Task: estimate the transition-state theory on optB88-vdW//r2SCAN+rVV10 result for MoOF4 adsorbed on a full inhibitor layer of (dimethylamino)trimethylsilane (bound by SiMe3(NMe2) + H* → SiC3H9* + C2H7N; 2.7 per nm²), less one molecule per cell, on amorphous Al2O3 with 7.2 OH per nm² (1.11 nm² cell, gas at 10 Pa) (remark: not checked against measurements; one patch of a glass that a learned potential made; the slab has a lower form; with estimated vibrations).
Answer: log10 of the equilibrium fractional coverage by the intact molecule, ignoring reactions (400 °C) -2.7

Q: What does transition-state theory on optB88-vdW//r2SCAN+rVV10 give for tetrakis(dimethylamido)hafnium adsorbed on a full inhibitor layer of trimethoxy(phenyl)silane (bound by SiPh(OMe)3 + H* → SiC8H11O2* + CH4O; 2.1 per nm²), less one molecule per cell, on amorphous SiO$_{2}$ surface with an OH density of 4.1 nm⁻² (surface cell area 1.45 nm², p = 10 Pa) (remark: not checked against measurements; one patch of a glass that a learned potential made; the reference layer relaxed to a lower form; the slab has a lower form; with estimated vibrations)?
A: The log10 of the equilibrium fractional coverage by the intact molecule, ignoring reactions (250 °C) is -3.0.